Simulation summary

The (010) surface of Y2Al2GeSi [Amm2] (8.0 Å film) was studied in GGA-PBE, where its work function equals 3.26 eV.
Within GGA-PBE, a (100)-oriented orthorhombic ordered Ga0.6Al0.4Sb surface [#44] (t_film = 6.5 Å) (remark: doubtful) is found to have a work function of 4.54 eV.
A (110) thin film of Rh (approximately 13 Å thick, with Ag on the outermost Rh sites) was studied in GGA-PBEsol, where its work function equals 4.44 eV.
Within GGA-PBEsol, the (110) surface of CaHfIrZn [F-43m] (9.4 Å film) is found to have a work function of 3.17 eV.
Within GGA-PBEsol, the (111) surface of Mg2Pb [Fm-3m] (12.0 Å film) is found to have a work function of 3.39 eV.
Within r2SCAN meta-GGA, a (11-20)-oriented trigonal TiV3Al2C2 surface [#156] (t_film = 5.8 Å) is found to have a work function of 3.74 eV.
a (001)-oriented fcc Ni surface (t_film = 8.8 Å) was studied in GGA-PBE, where its work function equals 4.91 eV. Measurements on the (001) surface of Ni (Fm-3m) find a work function of 5.22 eV ((001) face).
Within GGA-PBE, a (11-20)-oriented trigonal NbWMo surface [#156] (t_film = 11.2 Å) is found to have a work function of 4.49 eV.
A (101) film of CaCo2As2 (about 11 Å thick (on the ordered crystal's own axes), with P for the outermost As) was studied in GGA-PBEsol, where its work function equals 4.66 eV.
a (0001)-oriented hexagonal CrSn2 surface [#180] (t_film = 12.4 Å) was studied in GGA-PBEsol, where its work function equals 4.19 eV.
Within r2SCAN meta-GGA, a (010)-oriented monoclinic ordered Sb2Se1.5Te1.5 surface [#12] (t_film = 6.2 Å) is found to have a work function of 4.85 eV.
a (001)-oriented tetragonal TiNbN2 surface [#141] (t_film = 10.7 Å) was studied in optB86b-vdW, where its work function equals 3.32 eV.